Calculated properties

crystal, symmetry, system, theory, remark, result
MoHoB₄, Pbam, "silicon atom occupying a boron lattice site, Wyckoff site 4h, x = 0.21, y = 0.81, z = 0.5, growth conditions giving the lowest defect formation energy", r2SCAN with HSE06 band edges, further charges may be stable, formation energy E_f of the defect with charge +1 for a Fermi level at the top of the valence band 0.69 eV; formation energy E_f of the defect with charge 0 for a Fermi level at the top of the valence band 1.19 eV
TbRbSe₂(101̄1) slab, R3̄m, "terminated by a half-occupied layer of Rb, with Se beneath, from the bulk band edges", HSE06, 4f levels left out, VBM depth below vacuum 4.69 eV